DFT results

Within r2SCAN, Ca2BiScO6 in P21/c, No. 14 is found to have a specific isochoric heat capacity cv at T = 298 K of 0.467 J/g·K.

Electrons in LaYCu2O4 in P-3m1, No. 164 was studied in r2SCAN with spin–orbit coupling, where its thermopower at 900 K for a doping level of 1e+18 cm⁻³ equals -738 uV/K, its thermopower at 900 K for a doping level of 1e+19 cm⁻³ equals -540 uV/K, its thermopower at 900 K for a doping level of 1e+20 cm⁻³ equals -342 uV/K and its thermopower at 900 K for a doping level of 1e+21 cm⁻³ equals -153 uV/K.

SrAuAl in P213 was studied in PBEsol with spin–orbit coupling, where its phonon energy at 50% accumulation of the 77 K electrical resistivity equals 6.8 meV.

Ge2SiS4 in P21/c, No. 14 was studied in r2SCAN and r2SCAN+rVV10, where its electronic part of the relative permittivity (εel) equals 6.22, its vibrational part of the static dielectric constant equals 5.44, its n equals 2.49, its birefringence equals 0.154, its reflectance in the transparent region below the gap equals 0.183 and its αel equals 24.7 Å³ per formula unit.